Calculated properties

LAK on r2SCAN geometries run on amorphous phase of In-Ga-Zn-O with 1:1:2 cation stoichiometry, Zn atom (with a share of the trapped electrons; neighbours O at 1.97 and 2.09 Å; nearest metal Ga at 2.42 Å; 1.5 Å from the defect) at an O vacancy with one H 3.4 Å away (charge -1; as H on metal; the missing O was bonded to 1 Ga and 3 Zn; the metals nearest to the vacant site are Zn at 1.5 Å, Ga at 1.6 Å, Zn at 2.8 Å, Zn at 3.3 Å and Zn at 3.4 Å) (remark: such values missed their lab check; a learned potential made the glass; metals trap two of the electrons, and in HSE06 such forms are almost never as stable as charge +1) finished: electric quadrupole interaction constant C_Q(⁶⁷Zn) = 43.3 MHz, electric-field-gradient (EFG) asymmetry η = 0.52
rev-vdW-DF2 run on HfF3/HfN(100) with mixed Hf/N termination (remark: this method missed its lab check on binding energies) finished: ΔG_ads (harmonic approximation, 200 °C, 10 Pa) = -2.21 eV, ΔG_ads (harmonic approximation, 300 °C, 10 Pa) = -1.93 eV, ΔG_ads (harmonic approximation, 400 °C, 10 Pa) = -1.65 eV
HISS run on C_i near the interface of nitrided SiO2 with polar-face 4H-SiC, 0.6 Å into the amorphous SiO2 from interface 2, the C face, (000-1), of 4H-SiC against nitrided SiO2, bonded to 1 C + 3 Si at charge +2, bonded to 1 C + 2 Si at charge -4, Fermi level at the VBM of 4H-SiC, against graphite (remark: one site in one model; includes a wider rearrangement of the stack; its rebonding leaves an atom further out short of a bond; the defect moves or rebonds away from this site; not converged with the cell's size; not checked against measurements) finished: formation energy (q = -3) = 13.76 eV, formation energy (q = -4) = 18.62 eV
r2SCAN+rVV10 run on rock salt-type GaN:Ca,Nb (16.7% Ca, 8.33% Nb, relative to all cations), stress-free, one quasi-random Ga36Ca8Nb4N48 cell (remark: not checked against measurements) finished: cell parameter a = 4.440 Å
r2SCAN+rVV10//rev-vdW-DF2 run on reaction of adsorbed MoF6 with adsorbed B to give adsorbed MoF5 and adsorbed BF on Mo(110) pre-covered with 23.2 B atoms per nm², 1.12 nm² cell (remark: the same calculation in rev-vdW-DF2 missed its lab check on clean surfaces' barriers; the path's real top is probably higher; only an estimate, as no saddle converged) finished: activation energy relative to the separately adsorbed reactants = 0.46 eV
r²SCAN run on isolated W atom dissolved interstitially in a-C:H (H atomic fraction 36%), charge 0, mean over cells (remark: the glass is a bond-switching model; an electronic state is unsure) finished: Bader charge of W at the start of migration = 1.50 e, M_tot (initial state of migration) = 0.0 μB, NN distance of W (initial state, IS, of the migration path) = 2.06 Å, E_strain(IS) of the amorphous host, migration = 2.83 eV
ωB97M-V/C-PCM//B3LYP-D4 run on the aqueous cleavage of the Si-N bond of Si(NH2)(OH)2-NHSiH3 (a cluster model of silicon nitride) by HF with H3PO4, 3 further explicit waters, etchant at 1 mol/L, its parts already together, associative path (remark: this method missed its lab check) finished: Gibbs free energy of the third intermediate (adduct) relative to the separated reactants at 25 °C = -73.0 kJ mol⁻¹, Gibbs free energy of the fourth transition state (3 H transfers) relative to the separated reactants at 25 °C = -7.5 kJ mol⁻¹, Gibbs free energy of the fourth intermediate (adduct) relative to the separated reactants at 25 °C = -12.7 kJ mol⁻¹, relative Gibbs energy of transition state 5 (Si–O scission, 25 °C, separated reactants = 0) = -7.5 kJ mol⁻¹, G(fifth intermediate, adduct) − G(separated reactants) at 25 °C = -54.4 kJ mol⁻¹, product-complex free energy at 25 °C, referenced to the free reactants = -82.4 kJ mol⁻¹
PBEsol (partly with r2SCAN force constants) + T-matrix and Boltzmann transport run on zinc monoxide, Mn substituting for Zn (Mn_Zn), charge +1, 4 unpaired electrons, no free-carrier scattering, 1e20 defects/cm³, averaged over directions (remark: the same calculation in r2SCAN missed its lab check on dopants that give free carriers; leaves out scattering by the defect's spin or reorientation; from a small supercell, whose images affect the defect strongly; sensitive to a small gap between the defect's levels) finished: lattice thermal conductivity at 300 K with defect scattering from the mass difference only = 46.0 W m-1 K-1